Computed values

Q: What does PET-OMat-S (machine-learned potential) give for pyrite-type NiAs2 (Pa-3)?
A: The formation energy per atom is -0.24 eV atom⁻¹.

Task: estimate the GGA-PBEsol result for tantalum oxide (Ta2O5) (Cmmm).
Answer: calculated VBM–CBM gap 2.15 eV
Experiment gives Ta2O5 (phase not stated) a band gap of 4.0 eV (n-type).

Q: What does GGA-PBE give for the (001) surface of bcc Fe (Im-3m) (5.7 Å film)?
A: The magnetization M is 2.73 μB per atom.

Task: estimate the r2SCAN+D3(BJ) result for thorium telluride (ThTe3) (P21/m) (remark: doubtful: differences from other cells or methods may come from unequal k-meshes, smearings or other settings).
Answer: harmonic average of the effective mass of holes over crystal directions 0.808 mₑ